First-principles data

[transition-state theory on optB88-vdW//r2SCAN+rVV10] a-Si3N4 with 4.3 NH2/nm² and 4.3 NH/nm², (ethylcyclopentadienyl)(pyrrolyl)ruthenium adsorbed on a full inhibitor layer of acetic acid (bound by AcOH + NH2* → C2H3O2* + NH3; 4.3 per nm²), less one molecule per cell,, 10 Pa gas pressure, 1.16 nm² cell (remark: not checked against measurements; one patch of a glass that a learned potential made; the slab has a lower form; with estimated vibrations): log10 of the equilibrium fractional coverage by the intact molecule at 250 °C, ignoring reactions = -2.9
[transition-state theory on r2SCAN+rVV10] clean TiN (100) facet, RuO4 adsorbed on a full inhibitor layer of pyridine (bound by pyridine → C5H4N* + ½ H2; 4.5 per nm²), 10 Pa gas pressure, 1.78 nm² cell (remark: not checked against measurements; its electronic state is in doubt; the adsorbed precursor is ionized, so this holds only at about one per cell; with estimated vibrations): log10 of the equilibrium fractional coverage by the intact molecule at 250 °C, ignoring reactions = 0.0
[transition-state theory on r2SCAN+rVV10] a-SiO2 with an OH site density of 4.1 sites/nm², (cyclopentadienyl)tris(dimethylamido)hafnium adsorbed on a full inhibitor layer of 2,2,6,6-tetramethyl-3,5-heptanedione (enol) (bound by Hthd + OH* → C11H19O2* + H2O; 1.4 per nm²), 10 Pa gas pressure, 1.45 nm² cell (remark: not checked against measurements; one patch of a glass that a learned potential made; the reference layer relaxed to a lower form; the slab has a lower form; with estimated vibrations): log10 of the equilibrium fractional coverage by the intact molecule at 250 °C, ignoring reactions = -7.6
[transition-state theory on optB88-vdW//r2SCAN+rVV10] bare tungsten(110), (cyclopentadienyl)tris(dimethylamido)hafnium adsorbed on a full inhibitor layer of butanoic acid (bound by nPrCOOH → C4H7O* + O* + ½ H2; 4.0 per nm²), less one molecule per cell,, 10 Pa gas pressure, 1.48 nm² cell (remark: not checked against measurements; with estimated vibrations): log10 of the equilibrium fractional coverage by the intact molecule at 250 °C, ignoring reactions = -4.0
[transition-state theory on rev-vdW-DF2//r2SCAN+rVV10] bare Ru(0001), (cyclopentadienyl)tris(dimethylamido)hafnium adsorbed on a full inhibitor layer of bis(dimethylamino)dimethylsilane (bound by SiMe2(NMe2)2 → SiC6H17N2* + ½ H2; 1.9 per nm²), less one molecule per cell,, 1.57 nm² cell, gas at 10 Pa (remark: not checked against measurements; with estimated vibrations): log10 of the equilibrium fractional coverage by the intact molecule at 250 °C, ignoring reactions = -4.5
[transition-state theory on rev-vdW-DF2//r2SCAN+rVV10] a-Al2O3 with an OH site density of 7.2 sites/nm², tricarbonyl(trimethylenemethane)ruthenium adsorbed on a full inhibitor layer of acetic acid (bound by AcOH + OH* → C2H3O2* + H2O; 5.4 per nm²), 10 Pa gas pressure, 1.11 nm² cell (remark: not checked against measurements; one patch of a glass that a learned potential made; the reference layer relaxed to a lower form; the slab has a lower form; with estimated vibrations): log10 of the equilibrium fractional coverage by the intact molecule at 250 °C, ignoring reactions = -10.3
[transition-state theory on optB88-vdW//r2SCAN+rVV10] bare copper(111), methoxo(methyl)bis(methylcyclopentadienyl)hafnium adsorbed on a full inhibitor layer of aniline (bound by aniline → C6H6N* + ½ H2; 5.4 per nm²), 10 Pa gas pressure, 1.48 nm² cell (remark: not checked against measurements; with estimated vibrations): log10 of the equilibrium fractional coverage by the intact molecule at 250 °C, ignoring reactions = -7.9
[transition-state theory on rev-vdW-DF2//r2SCAN+rVV10] bare molybdenum(110), bis(ethylbenzene)molybdenum adsorbed on a full inhibitor layer of trimethoxy(propyl)silane (bound by Si(nPr)(OMe)3 → SiC5H13O2* + CH2O* + ½ H2; 2.0 per nm²), less one molecule per cell,, 10 Pa gas pressure, 1.54 nm² cell (remark: not checked against measurements; with estimated vibrations): log10 of the equilibrium fractional coverage by the intact molecule at 250 °C, ignoring reactions = -2.3
[transition-state theory on rev-vdW-DF2//r2SCAN+rVV10] amorphous HfO2 with 6.7 OH per nm², (cyclopentadienyl)tris(dimethylamido)hafnium adsorbed on a full inhibitor layer of 3-hexyne (bound by hexyne + H* → C6H11*; 2.5 per nm²), 1.19 nm² cell, gas at 10 Pa (remark: not checked against measurements; one patch of a glass that a learned potential made; with estimated vibrations): log10 of the equilibrium fractional coverage by the intact molecule at 250 °C, ignoring reactions = -9.5
[transition-state theory on rev-vdW-DF2//r2SCAN+rVV10] hydroxylated monoclinic ZrO2(-111) with 4.5 bridging OH nm⁻², bis(ethylcyclopentadienyl)ruthenium adsorbed on a full inhibitor layer of 3-hexyne (bound by hexyne + H* → C6H11*; 3.0 per nm²), 10 Pa gas pressure, 1.33 nm² cell (remark: not checked against measurements; with estimated vibrations): log10 of the equilibrium fractional coverage by the intact molecule at 250 °C, ignoring reactions = -9.0